monoclinic (P21/c) Hf0.5Zr0.5O2 with Sr on 3.12% of the cation sites, compensating vacancies on 1.56% of the O sites and uncompensated vacancies on 3.12% of the O sites, stress-free, one quasi-random Zr16Hf15SrO61 cell by r²SCAN+rVV10 => average effective coordination number of Sr 5.1, average bond length of Sr 2.450 Å, average effective coordination number of Hf 6.5, average bond length of Hf 2.121 Å, average effective coordination number of Zr 6.4, average bond length of Zr 2.138 Å
one adsorbed zirconium atom at a step with a triangular microfacet (B type) on the (111) surface of gold by transition-state theory on RPBE (remark: the same calculation in r2SCAN+rVV10 missed its lab check on barriers; the prefactor is assumed, and may be tenfold off) => terrace diffusion hop rate per path at 25 °C 2.1e+11 s⁻¹
x = 1.75 composition of a-SiOₓ modeled by Si40O70, reaction Si-O + HBr → Si-Br + H-O of one molecule with one Si-O bond, lowest among the bonds of this kind examined by r²SCAN on r²SCAN+rVV10 geometries (remark: the same calculation in r2SCAN+rVV10 missed its lab check on reaction energies; the glass is a bond-switching model) => reaction energy relative to the gas-phase molecule and the pristine glass (negative = exothermic) -0.12 eV
Ge(100)-(2×1) surface with one OH and one H per dimer (all OH on the same side of the dimer row), etch step (*Ge)2(*GeH)Ge(OH) + HBr(g) → (*Ge)2GeBr(OH) + *GeH2 (HBr breaking the Ge-Ge dimer bond), Ge with initial-state bonds to O at 1.80 Å and to Ge at 2.44, 2.45 and 2.51 Å, 2.51 Å bond cleaving, in a 1.28 nm² cell by rev-vdW-DF2//r²SCAN+rVV10 (remark: not checked against measurements) => ΔE_rxn from isolated reactants to product -0.81 eV
wurtzite gallium nitride, Sc-on-Ga substitution paired with F at an interstitial site, charge 0, spin 1/2, about Cs symmetry, nucleus: Ga with 4 N at 1.89 to 1.96 Å, 1.89 Å from the atom with the most spin by PBEsol on HSE06 geometries (remark: this charge is never the stable one) => ⁶⁹Ga nuclear quadrupole coupling eQV_zz/h 17.6 MHz, spin density integrated over the atom's Voronoi cell 0.001 electrons
4H-SiC [P63mc], Pt on Si's site, 4H polytype, charge +1, spin 1/2, on the hexagonal site of Si, about Cs symmetry, nucleus: Pt with 4 C at 2.01 to 2.07 Å, part of the defect and with the most spin by HSE06 (remark: transition-metal guests' couplings missed their lab check; much of the isotropic part may be the PAW potential's error; the orbital term is left out, and may be large) => platinum-195 hyperfine interaction principal value of least magnitude 62.9 MHz, intermediate-magnitude principal value of the ¹⁹⁵Pt hyperfine tensor -913 MHz, ¹⁹⁵Pt principal hyperfine coupling constant (largest in magnitude) -1045 MHz, ¹⁹⁵Pt isotropic hyperfine coupling, core-polarization part -377 MHz
cleavage of the Si-P bond of Si(OH)3-PH2 by water in aqueous solution, with phosphorus-doped silicon represented by this cluster, associative pathway in pure water, 3 extra explicit H2O by PBE0-D3(BJ)/SMD//B3LYP-D4 (remark: this method missed its lab check) => Gibbs free energy change from the separated reactants to the product complex at 25 °C -62.7 kJ mol⁻¹
α-AlF3(01-12) at its sixfold-coordinated site, reaction Al* + 3 F* + CH4(g) → Al vacancy + AlF2(CH3)(g) + HF(g) at a top Al atom (originally bonded to 6 F), 1.92 nm² surface cell by r²SCAN+rVV10 (remark: this method missed its lab check on which materials etch) => energy of the overall reaction per atom removed 7.53 eV
defect complex of an oxygen vacancy and an added fluorine atom near the a-La2O3/a-SiO2 heterointerface, at a depth of 1.8 Å in amorphous La2O3 from interface 1 by HISS (remark: one site in one model; not checked against measurements) => binding energy of F relative to a free F atom (positive if bound), charge state 0 before and after binding 7.32 eV, binding energy of F relative to a free F atom (positive if bound), Fermi level at the CBM of amorphous La2O3 7.78 eV
single Ge-for-Si substitution 5.0 Å under the mixed Si–Ti termination of TiSi(210), a > c > b by BEEF-vdW on rescaled rev-vdW-DF2 geometries (remark: the same calculation in rev-vdW-DF2 missed its lab check on pure metals) => substitutional formation energy E_form (Ge supplied by solid germanium, Si removed to solid silicon) 0.50 eV
Al2O3 on the As-terminated (001) face of GaAs, As atom (bonded to 1 As at 2.51 Å and 2 Ga at 2.52 to 2.56 Å; 0.0 Å from the defect's centre; 0.8 Å into the GaAs from the interface) at an As dangling bond (backed by two Ga) (charge +1; 0.8 Å into the GaAs from the interface) in a stack by PBEsol ΔSCF on HSE06 geometries (remark: atoms' shifts narrowly missed their lab check; one small model of the interface) => As 3d core-level shift (CLS) from the mean binding energy inside the GaAs in the absence of the defect 0.42 eV, ΔE_init(As 3d) relative to the mean binding energy inside defect-free GaAs 0.48 eV, As 3d final-state shift vs. the average peak position in the interior of the pristine GaAs -0.06 eV
α-quartz germanium dioxide, Al-on-Ge substitution paired with H at an interstitial site, q = 0 by r2SCAN (remark: such values missed their lab check) => initial-state ΔBE(Ge 2p) vs. defect-free crystal (single atom at r = 3.1 Å from defect center) -0.37 eV, initial-state ΔBE(O 1s) vs. defect-free crystal (single atom at r = 3.2 Å from defect center) -0.09 eV, initial-state ΔBE(O 1s) vs. defect-free crystal (single atom at r = 3.4 Å from defect center) 0.11 eV, initial-state ΔBE(O 1s) vs. defect-free crystal (single atom at r = 3.5 Å from defect center) 0.28 eV, initial-state ΔBE(Ge 2p) vs. defect-free crystal (single atom at r = 3.9 Å from defect center) -0.37 eV, initial-state ΔBE(Ge 2p) vs. defect-free crystal (single atom at r = 4.0 Å from defect center) 0.18 eV
monoclinic hafnium oxide [No. 14], hafnium–oxygen divacancy, O sublattice position coordinated by 3 Hf atoms, mean separation 2.08 Å, total spin magnetization 1 μB (charge state -1), 0 μB (charge state -2) by DD-r²SCAN (remark: one charge is never the lowest (negative U)) => (-/2-) level relative to the valence band maximum 2.01 eV, (-/2-) level's depth below the conduction band minimum 4.57 eV
(100)-oriented Si slab with a 2×1 reconstruction and every dimer atom singly terminated by F, one impact of a neutral 75 eV Ar atom, incidence angle 0° from the normal, aiming point displaced 0.1 Å from the centre of the widest gap between the outermost atoms, closest approach of the incident line 1.89 Å to Si 1.2 Å down and 0.15 Å to Si 2.5 Å down from the top, substrate temperature 0 K, depths taken below the uppermost host atom, with negative values above it by r²SCAN molecular dynamics (remark: one trajectory, not a mean) => projectile KE after 21.3 fs 65.94 eV, projectile KE after 25.1 fs 47.67 eV, projectile KE after 26.9 fs 25.35 eV, projectile KE after 87.1 fs 0.65 eV, projectile KE after 211.9 fs 0.22 eV, projectile KE after 336.9 fs 0.03 eV
substrate-free Hf0.5Zr0.5O2 film 8 cation layers thick, cut parallel to the (100) plane of the tetragonal P42/nmc crystal, planes indexed in a 3.6 × 3.6 × 5.2 Å lattice, alternating hafnium and zirconium planes, NH replacing oxygen at 1 site(s) per 37 Å² on each face by r²SCAN on r²SCAN+rVV10 geometries (remark: not checked against measurements; it may have no barrier to the lower form; only metastable) => surface formation energy (mean of both faces, relative to the crystal and free NH3 and H2O at 0 K) 2.04 J/m², relative energy (references: monoclinic P21/c bulk, free NH3 and free H2O, 0 K) 703.6 meV per cation
wurtzite zinc oxide [No. 186], K-on-Zn substitution, q = -1 by HSE06 (partly with r²SCAN force constants) + T-matrix (remark: not checked against measurements; the defect's scattering is probably a little low; a charged defect's resonance can depend on the cell's size) => lowest resonance frequency in phonon scattering from the phase shifts, including broad resonances 2.0 THz
rutile tin dioxide [No. 136], Ta-on-Sn substitution, ground-state configuration in each charge state by r2SCAN (remark: not checked against measurements) => trace of the relaxation volume tensor for q = +1, EF at the VBM -2.5 Å³, relaxation volume for q = +1, EF at the CBM 6.1 Å³, strain derivative of the defect formation energy, dE_f/dε, for biaxial tension in the (001) plane, q = +1, EF at the VBM 32 meV/%, strain sensitivity of the charged-state formation energy at the VBM, q = +1, uniaxial tensile stress along [100], signed per unit tensile strain 6 meV/%
surface reaction N2O(ad) → N2(ad) + O(ad) on ethylbenzene-modified Mo(110) (1.7 molecules nm⁻²), 1.75 nm² cell, PhEt: ethylbenzene by r²SCAN+rVV10//rev-vdW-DF2 (remark: the same calculation in rev-vdW-DF2 missed its lab check on clean surfaces' barriers; the layer rearranges into a higher form than its reference, and a lower one may exist; the search may have missed a lower arrangement of the layer; no saddle was found on the path) => maximum energy along the proposed path relative to the separately adsorbed products 3.56 eV, barrier along the proposed path, relative to the gas-phase reactant -3.16 eV
amorphous 5:1:6 indium-gallium-zinc oxide, O atom (bonded to 1 In and 3 Zn; 3.11 Å from the defect) at an O vacancy (charge +2; the missing O was bonded to 1 In, 1 Ga and 2 Zn; nearest metals Zn at 1.9 Å, Zn at 2.2 Å, Ga at 2.4 Å, In at 2.6 Å and Zn at 3.1 Å) by LAK on r²SCAN geometries (remark: such values missed their lab check; a learned potential made the glass) => ¹⁷O quadrupole coupling C_Q (eQV_zz/h) -2.66 MHz
HCOOH* dissociation into HCOO* + H* on the Ru(10-15) surface at an acac coverage of 1.8 nm⁻², 1.69 nm² cell, acac: acetylacetonate by harmonic transition-state theory on RPBE//rev-vdW-DF2 (remark: the barrier may be far too high, as the path may not begin at the reactant's lowest pose) => log10 k_fwd (s⁻¹) at 200 °C 13.0, log10 k_fwd (s⁻¹) at 300 °C 13.1, log10 k_fwd (s⁻¹) at 400 °C 13.1, log₁₀(k_−1/s⁻¹), reverse step, per site with θ = 1 for each reacting adsorbate, T = 300 °C 0.1
Si0.5Ge0.5(100), with OH on each dimer's Si and H on its Ge, on alternate sides of the row, band of the Si-O stretch of OH bonded to Si (mixed with the bend of OH bonded to Si; motion of the slab's own bonds; the higher in wavenumber of 2 such; one mode per cell) at the reacting site before the step O-H* + Hf(NMe2)4 → O-Hf(NMe2)3* + HNMe2, cell area 1.2 nm² by r²SCAN+rVV10 (remark: one random arrangement of the alloy) => harmonic wavenumber 886 cm-1
H_O (one H on an O site) in amorphous In-Ga-Mg oxide with In:Ga:Mg = 1:1:1, site-averaged value by HSE06 + transition-state theory with r²SCAN prefactors (remark: a learned potential made the glass; not checked against measurements) => common logarithm of the jump frequency in s⁻¹, lowest-barrier step from H on a metal to a hydroxyl group, charge +1, 100 °C -0.6, common logarithm of the jump frequency in s⁻¹, lowest-barrier step from H on a metal to a hydroxyl group, charge +1, 250 °C 3.3, common logarithm of the jump frequency in s⁻¹, lowest-barrier step from H on a metal to a hydroxyl group, charge +1, 400 °C 5.6
Ga dangling bond back-bonded to three As atoms near the Al2O3/In0.5Ga0.5As(110) interface, 0.8 Å into the In0.5Ga0.5As from interface 2, the lower (110) face of In0.5Ga0.5As against Al2O3, total charge +1, reaction: Ga-H + H in a bond of the channel → bare Ga + H2 by HSE06 (remark: one path at one site in one model; the bonds that change differ from those named; not checked against measurements) => ETS − EIS 0.93 eV, ETS − EFS 1.20 eV, reaction energy -0.27 eV
protonolysis reaction Ti(CH3)(NH2)Cl2(g) + NH3(g) → Ti(CH3)(NH2)2Cl(g) + HCl(g) by PW6B95-D3(BJ)//ωB97X-D3(BJ) (remark: the same calculation in ωB97M-V missed its lab check on activation energies; the saddle lies below the separated products) => enthalpy barrier at 298 K with respect to the free reactants on the singlet potential energy surface 64.4 kJ mol⁻¹
zincblende indium arsenide, Gd-on-In substitution, neutral defects, 1 × 10²⁰ cm⁻³, 300 K, RTA by PBEsol (partly with r²SCAN force constants) + T-matrix and Boltzmann transport (remark: the same calculation in r2SCAN missed its lab check; the host's gap nearly or wholly closes in this functional) => cut-off frequency below which phonon modes account for 50% of the lattice heat conduction 0.86 THz, phonon mean free path ℓ at which the normalised accumulated κ is 50% 160 nm
hexagonal boron nitride, Be-on-B substitution paired with a missing N atom, at the measured lattice, charge +2, atom: N with 2 B at 1.39 to 1.44 Å and 1 Be at 1.57 Å, 1.6 Å from the defect by r²SCAN ΔSCF (remark: such values missed their lab check) => change in nitrogen 1s binding energy from its perfect-crystal value 0.21 eV, N 1s BE shift due to initial-state effects, relative to the perfect lattice 0.31 eV, ΔEB(N 1s) due to final-state effects (vs. the pristine host) -0.10 eV
CH2C(CH)O adsorbed on Al/Cu-terminated η2-CuAl(001) (axes b < c < a) by rev-vdW-DF2 => Bader charge on the adsorbate (net) -2.02 e, Δφ on adsorption at 1.23 nm² per adsorbate 0.13 eV, upper end of the adsorbate's harmonic vibrational spectrum 3067 cm-1
orthorhombic zirconium disilicide (ZrSi2) [No. 63], freestanding 0.84-nm-diameter nanowire oriented along the [001] direction, 12 atoms per unit cell, composition Zr4Si8, T = 300 K, transport along the wire axis by RPBE on rescaled r²SCAN geometries (remark: not checked against measurements) => ballistic-limit conductance (chemical potential shift Δμ = -0.2 eV) 2.53 G₀, ballistic-limit conductance (chemical potential shift Δμ = -0.1 eV) 2.49 G₀, ballistic-limit conductance (chemical potential shift Δμ = +0.1 eV) 3.21 G₀, ballistic-limit conductance (chemical potential shift Δμ = +0.2 eV) 2.71 G₀
ZnO:V (P63mc, [V] = 1.2×10²¹ cm⁻³, 2.78% of Zn sites), regularly spaced neutral dopants, constrained to the pristine r2SCAN cell by r2SCAN (remark: not checked against measurements) => Δ_SOC(EF − EC) for the undoped host with rigid bands at the same electron concentration n 0.001 eV
Al3Sc [Pm-3m], L12 structure, under a constant hydrostatic pressure of 4 GPa, in tension along [111], other stresses relaxed, stress and strain counted from the hydrostatic state by r2SCAN (remark: past the first instability in r2SCAN) => transverse strain along [1-10] at 32.5% tensile strain -2.1 %
zincblende gallium phosphide [No. 216], Ge-on-P substitution, total magnetic moment 1 μB for q = 0 and 0 μB for q = -1 by r²SCAN + one-dimensional multiphonon theory with HSE06 coupling (remark: depends on the cell's size; from an extrapolated curve; near or past the s-wave limit, so it only shows fast capture; such values missed their lab check badly, and real capture can be far faster) => direct MPE hole capture cross section at room temperature (initial charge -1) 2.6e-13 cm²
non-crystalline In-Ga oxide of metal composition In:Ga = 1:1, O atom (bonded to 3 Ga; 3.14 Å from the defect) at an O vacancy holding two H (charge 0; as two H on metals; the missing O was bonded to 2 In and 2 Ga; nearest metals Ga at 2.2 Å, Ga at 2.2 Å, In at 2.3 Å, In at 2.8 Å and In at 3.4 Å) by LAK on r²SCAN geometries (remark: such values missed their lab check; a learned potential made the glass) => ¹⁷O quadrupole coupling C_Q (eQV_zz/h) 3.66 MHz